At the HSE06 level, a (112̄0)-oriented InScS₂ surface (P6₃/mmc) (7.3 Å thick film) shows an EA of 2.76 eV.